Calculated properties

Crystal & Symmetry & Method & Result \\
\hline
orthorhombic Ag1 As1 Li2 & Cmcm, orthorhombic & r2SCAN+rVV10 & D$_{calc}$ 4.66 g/cm^3; decomposition energy (negative if stable) 48 meV per atom; energy of cohesion 2.87 eV atom⁻¹ \\
rhombohedral In2 Li2 Rh3 & R$\bar{3}$m, rhombohedral & r2SCAN+rVV10 & volume per atom 15.1 Å³ per atom \\